| Formula | Space group | System | Method | Remark | Defect formation enthalpy ΔH_f [eV] |
|---|---|---|---|---|---|
| ordered Sc0.8In0.2N | R-3m | neutral scandium vacancy defect (site 1 of 2), supercell size: 30 atoms, reference: pure elements | GGA-PBEsol | doubtful | 9.7 |
| W2MoN3 | P-6m2 | neutral N interstitial, 24-atom cell, from the pure elements | r²SCAN | doubtful: it includes the strain energy of another functional's geometry | 3.1 |
| CaTaNO2 | I4/mcm | neutral calcium-on-tantalum antisite defect, supercell size: 40 atoms, reference: pure elements | PET-OMAD-S (machine-learned potential) | - | 6.4 |
| SnB2TiO6 | R-3 | neutral oxygen vacancy defect, supercell size: 40 atoms, reference: pure elements | r²SCAN | doubtful | 5.7 |
| A15 W3Si | Pm-3n | neutral silicon vacancy defect, Si-rich environment, 32 atoms per supercell | r2SCAN+D3(BJ)+SOC | - | 3.2 |
| KTaO3 | Cmmm | neutral H interstitial, 30-atom cell, from the pure elements | HSE | doubtful: it includes the strain energy of another functional's geometry | 1.4 |
| Mn2RhGa | F-43m | neutral Ga-on-Mn antisite (next to 4 Mn and 4 Rh), 32-atom cell, from the pure elements | N12 | not the ground state; doubtful: it includes the strain energy of another functional's geometry | -1.4 |
| intermetallic Mg7YZn5 | Cm | neutral magnesium vacancy defect (next to 6 Mg, 2 Y and 4 Zn), supercell size: 26 atoms, reference: pure elements | HSE | doubtful: it includes the strain energy of another functional's geometry | 0.7 |
| RbKAgP (rubidium potassium silver phosphide) | Amm2 | neutral silver-on-rubidium antisite defect, supercell size: 32 atoms, reference: pure elements | r2SCAN+D3(BJ)-ATM | - | 1.5 |
| SrPbTi2O6 (strontium lead titanium oxide) | C2/m | neutral titanium vacancy defect (site 2 of 2), supercell size: 40 atoms, reference: pure elements | r²SCAN | - | 11.7 |
| Zr4Bi3 | I-43d | neutral Zr vacancy, 28-atom cell, Zr-rich | HSE | doubtful: it includes the strain energy of another functional's geometry | 0.8 |
| ordered ZnSe0.75Te0.25 | Amm2 | neutral zinc-on-tellurium antisite defect, supercell size: 32 atoms, reference: pure elements | SevenNet-l3i5 (machine-learned potential) | - | 2.4 |
| Ba2LaYSe4 (barium lanthanum yttrium selenide) | P2/m | neutral yttrium-on-barium antisite defect (site 1 of 2), supercell size: 32 atoms, reference: pure elements | GGA-PBEsol | - | 1.4 |
| intermetallic TaNb14Ir | Cmmm | neutral niobium vacancy defect (site 6 of 6), supercell size: 32 atoms, reference: pure elements | r²SCAN | - | 3.1 |
| MgScCrS4 (magnesium scandium chromium sulfide) | Imma | neutral scandium-on-magnesium antisite defect, supercell size: 28 atoms, reference: pure elements | PET-OMat-S (machine-learned potential) | - | -0.8 |
| ordered SnS1.75Te0.25 | Pm | neutral sulfur-on-tin antisite defect (site 1 of 4), supercell size: 24 atoms, reference: pure elements | optB86b-vdW | doubtful: it includes the strain energy of another functional's geometry | 2.4 |